{"compound": "ScGaAlN3", "space_group": "Imm2", "system": "-0.75% uniaxial strain along [010]", "method": "DFT-PBEsol", "cell volume per atom [A^3/atom]": 9.7}
{"compound": "Ta4ZnC2S", "space_group": "P-6m2", "method": "DFT-PBEsol", "frequency of the lowest Γ-point optical mode (negative values denote imaginary frequencies) [1/cm]": 64.99, "ρab (phonon-limited, 300 K) [uOhm cm]": 33.86, "c-axis electron-phonon resistivity at 300 K [uOhm cm]": 43.69, "λep": 0.646, "electron mean free path at 300 K [nm]": 3.741}
{"compound": "Ni3Sn-type La3Al", "method": "DFT-PBEsol", "average DOS within approximately ±0.2 eV of the Fermi level [states/eV per atom]": 1.172}
{"compound": "rhombohedral MgTiO3 (magnesium metatitanate)", "space_group": "R3c", "system": "on the lattice of MgSnO3", "observed": "unstrained MgTiO3 (R-3): band gap 3.7 eV (298 K)", "method": "DFT-r2SCAN", "calculated smallest valence-to-conduction band gap at the same k-point [eV]": 3.921}
{"compound": "tetragonal Nb2Zn intermetallic", "space_group": "I4/mmm", "method": "PET-OMat-S (machine-learned potential)", "cell volume per atom [A^3/atom]": 17.2}
{"compound": "Cs2K3NaH4Br2", "space_group": "Amm2", "method": "PET-MAD-S 1.6+D3(BJ) (machine-learned potential)", "Voigt–Reuss–Hill shear modulus [GPa]": 6.36, "Hill Young's modulus EH [GPa]": 16.25, "ν_VRH": 0.277, "longitudinal wave velocity of the polycrystalline aggregate [km/s]": 2.882, "transverse acoustic velocity vT in polycrystalline form [km/s]": 1.600, "Debye temperature derived from elastic moduli [K]": 167.6}
{"compound": "monoclinic Y4AsP2Se", "space_group": "P2/m", "method": "PBEsol+SOC", "average DOS within approximately ±0.2 eV of the Fermi level [states/eV per atom]": 0.218}
{"compound": "orthorhombic indium bismuth oxide (InBiO4)", "space_group": "Cmmm", "method": "DFT-PBEsol", "Voigt–Reuss–Hill shear modulus [GPa]": 57.81, "Hill Young's modulus EH [GPa]": 153.4, "ν_VRH": 0.327, "longitudinal wave velocity of the polycrystalline aggregate [km/s]": 5.313, "transverse acoustic velocity vT in polycrystalline form [km/s]": 2.693, "Debye temperature derived from elastic moduli [K]": 377.8}
{"compound": "rhombohedral scandium lead titanium oxide (Sc2PbTiO6)", "space_group": "R3", "method": "SevenNet-0 (machine-learned potential)", "frequency of the lowest Γ-point optical mode (negative values denote imaginary frequencies) [1/cm]": 79.01}
{"compound": "B1 zinc(II) oxide", "observed": "ZnO (phase not stated): band gap 3.25 eV (nominal ZnOx contact layer)", "method": "HISS", "calculated band gap [eV]": 3.81}
{"compound": "NaF2H", "space_group": "P63/mmc", "observed": "NaF2H (R-3m): refractive index 1.331 (at 589 nm, greatest principal value)", "method": "DFT-PBEsol", "frequency of the lowest Γ-point optical mode (negative values denote imaginary frequencies) [1/cm]": 39.54, "average high-frequency dielectric constant": 1.728, "polarization-averaged long-wavelength refractive index": 1.315, "birefringence (ne − no)": 0.075}
{"compound": "CuPt-ordered InAlP2", "system": "at 2 GPa", "method": "DFT-PBEsol", "cell volume per atom [A^3/atom]": 22.2}
{"compound": "1T-platinum(IV) sulfide", "space_group": "P-3m1", "system": "+2.25% shear strain between [1-100] and [0001]", "method": "DFT-r2SCAN", "calculated smallest valence-to-conduction band gap at the same k-point [eV]": 1.112}
{"compound": "trigonal titanium tungsten vanadium carbide (TiWVC3)", "space_group": "P3m1", "method": "SevenNet-l3i5 (machine-learned potential)", "remark": "without LO-TO splitting", "ω_max(Γ) [1/cm]": 690}
{"compound": "TaPt", "space_group": "P4/mmm", "method": "MACE-MPA-0 (machine-learned potential)", "E_form [eV per atom]": -0.65}
{"compound": "Zr2TiSe3Te3", "space_group": "P3m1", "method": "r2SCAN+rVV10", "cell volume per atom [A^3/atom]": 27.1}
{"compound": "rhombohedral V3Co4Zn intermetallic", "space_group": "R-3m", "method": "MACE-MPA-0 (machine-learned potential)", "remark": "without LO-TO splitting", "ω_max(Γ) [1/cm]": 241}
{"compound": "Ag2ZnSiTe4", "space_group": "I-4", "method": "DFT-r2SCAN", "remark": "without LO-TO splitting", "ω_max(Γ) [1/cm]": 334}
{"compound": "trigonal magnesium mercury sulfide (MgHg3S4)", "space_group": "P3m1", "system": "+2.25% shear strain between [1-100] and [0001]", "method": "DFT-HSE06", "calculated band gap [eV]": 0.98}
{"compound": "rhombohedral Ta3Mo2 intermetallic", "space_group": "R-3m", "method": "EAM (force field)", "elastic tensor component C44 [GPa]": 79.60, "ν_VRH": 0.321, "longitudinal wave velocity of the polycrystalline aggregate [km/s]": 4.804, "transverse acoustic velocity vT in polycrystalline form [km/s]": 2.468, "Debye temperature derived from elastic moduli [K]": 319.9}
{"compound": "LaPdNi4", "space_group": "Cmmm", "method": "rev-vdW-DF2", "average DOS within approximately ±0.2 eV of the Fermi level [states/eV per atom]": 1.134, "near-EF spin polarization [%]": -26.71, "largest local magnetic moment (spin contribution) [μB]": 0.294}
{"compound": "orthorhombic calcium nickel silicide (CaNi2Si)", "space_group": "Pmmn", "method": "DFT-HSE06", "E_form [eV per atom]": -0.56}
{"compound": "tetragonal BaIn2Ga2 intermetallic", "space_group": "I4/mmm", "system": "+3.6% biaxial strain in the (110) plane", "method": "OFR2", "calculated band gap [eV]": 0.00}
{"compound": "orthorhombic manganese aluminum silicide (Mn2AlSi)", "space_group": "Immm", "method": "DFT-PBEsol", "lattice parameter a [Å]": 3.727, "lattice parameter b [Å]": 3.730, "c-axis lattice parameter [Å]": 6.823, "density [g/cm^3]": 5.775, "⟨dNN⟩ [Å]": 2.526, "average bond length from Al to its 12 closest atoms [Å]": 2.563}
{"compound": "K3Na3Sb2AsH3", "space_group": "R3", "method": "PET-OMAD-S (machine-learned potential)", "Voigt–Reuss–Hill shear modulus [GPa]": 7.31, "Hill Young's modulus EH [GPa]": 18.83, "maximum zone-centre vibrational frequency of the computational cell [1/cm]": 1891, "mixing enthalpy with respect to P3m1 KNaSbH and P3m1 KNaAsH [meV atom⁻¹]": 2.888, "ν_VRH": 0.289, "longitudinal wave velocity of the polycrystalline aggregate [km/s]": 3.051}
{"compound": "tetragonal BeAu2SiTe4", "space_group": "I-4", "method": "DFT-PBEsol", "E_form [eV per atom]": -0.06}
{"compound": "monoclinic Al2H5F", "space_group": "C2", "method": "DFT-PBEsol", "Voigt–Reuss–Hill shear modulus [GPa]": 42.83, "Hill Young's modulus EH [GPa]": 89.96, "maximum zone-centre vibrational frequency of the computational cell [1/cm]": 1953, "mixing enthalpy with respect to R-3c AlH3 and R-3c AlF3 [meV atom⁻¹]": 28.02, "ν_VRH": 0.050, "longitudinal wave velocity of the polycrystalline aggregate [km/s]": 6.994}
{"compound": "rhombohedral barium palladium hydride (BaPdH6)", "space_group": "R-3m", "method": "DD-r2SCANH", "calculated band gap [eV]": 3.88}
{"compound": "cubic SrPdCd4 intermetallic", "space_group": "F-43m", "method": "HISS+SOC", "calculated band gap [eV]": 0.00}
{"compound": "tetragonal CdTi2Mo intermetallic", "space_group": "P4/mmm", "method": "DFT-PBEsol", "cell volume per atom [A^3/atom]": 16.8}
{"compound": "RbNbS2", "space_group": "P-6m2", "method": "DFT (LDA)", "E_form [eV per atom]": -1.38}
{"compound": "orthorhombic MgAgAsO4", "space_group": "Cmcm", "method": "PET-OMat-S (machine-learned potential)", "remark": "without LO-TO splitting", "ω_max(Γ) [1/cm]": 833}